Crystal & Case & Method & Remark & Mean length of the stretching bonds [Å] & Cartesian force constant between the bond's two atoms (along the bond) [eV/Å²] \\
\hline
Q³ α-cristobalite SiO$_2$(101) surface (4.9 SiOH nm⁻²) & band of the O-H stretch of OH bonded to Hf (one mode per cell) at the reacting site after the step Hf-O-H* + AlMe3 → Hf-O-AlMe2* + CH4 (earlier: HfCl4 binds at O-H and loses Cl as HCl, then H2O replaces the grafted group's Cl with OH, releasing HCl (three times)), 1.6 nm² cell & r²SCAN+rVV10 & the product may have lower forms & 0.958 & 51.4 \\